Computed values

Within DFT-PBEsol, tetragonal Rb2Cd2Br5Cl (space group P4/m, #83) is found to have a net moment of 0.00 μB per atom.